Simulation summary

Fe on Ti's site in Pb2ZrTiO6 (R3m) was studied in DD-RSH-CAM, where its distance from the Fe atom to its nearest neighbour, O (charge -4) equals 2.01 Å and its displacement of the Fe atom from the lattice site (charge -4) equals 0.06 Å.
An interstitial Fe atom (Fe_i) in hafnium zirconium oxide HfZrO4 (P21) (an ordered alloy) was studied in DD-RSH-CAM (remark: this charge state isn't settled), where its distance from the Fe atom to its nearest neighbour, O (charge +6) equals 1.80 Å, its distance from the Fe atom to its nearest neighbour, O (charge +4) equals 1.82 Å, its distance from the Fe atom to its nearest neighbour, O (charge +3) equals 1.91 Å, its distance from the Fe atom to its nearest neighbour, O (charge +2) equals 1.96 Å, its distance from the Fe atom to its nearest neighbour, O (charge +1) equals 1.95 Å and its distance from the Fe atom to its nearest neighbour, O (charge 0) equals 1.93 Å.